Si: the Si(001) surface with 1 Cl and 2 F added, and 1 Si removed, structure 6180ec by PBEsol → energy relative to the initial configuration -0.77 eV
monoclinic HfO2 supercell with 1 extra C, 1 extra F, 3 extra H and 1 missing O (model 658150) by PBEsol → energy relative to the initial configuration -3.48 eV
InP: InP with 1 Mg, 1 P and 1 Zn added, and 2 In removed, in charge state −1, structure afd1a5 by PBEsol → energy relative to the initial configuration -1.38 eV
ZrO2: monoclinic ZrO2 with 1 Nb added, and 2 O and 1 Zr removed, in charge state +2, structure 1e4bac by PBEsol → energy relative to the initial configuration -0.32 eV
AlN: AlN with 2 C and 1 H added, structure 04adbf by PBEsol → energy relative to the initial configuration 0.71 eV
SiC: 4H-SiC with 2 N and 1 Si added, structure 83bdd6 by DFT (r2SCAN) → energy relative to the initial configuration -1.83 eV
SiO2: α-quartz with 1 B, 1 Na and 1 H added, and 1 O removed, in charge state +2, structure b1a4ec by DFT (r2SCAN) → energy relative to the initial configuration -4.12 eV
TiN: the TiN(001) surface with 1 Al and 2 H added, structure 34027d by PBEsol → energy relative to the initial configuration -4.38 eV
WS2: monolayer WS2 with 1 O and 2 H added, and 2 W removed, structure 01cf6c by PBEsol → energy relative to the initial configuration -1.30 eV
MoS2: monolayer MoS2 with 3 O and 1 Si added, structure c11305 by PBEsol → energy relative to the initial configuration -0.31 eV
Ru: the Ru(0001) surface with 1 O and 2 H added, structure 32d49c by DFT (r2SCAN) → energy relative to the initial configuration -1.10 eV
Ge: the Ge(001) surface with 3 P and 3 H added, structure ce653b by PBEsol → energy relative to the initial configuration 0.15 eV
In2O3: In2O3 with 1 N and 2 Sn added, and 2 In removed, in charge state +1, structure d27da1 by PBEsol → energy relative to the initial configuration 0.02 eV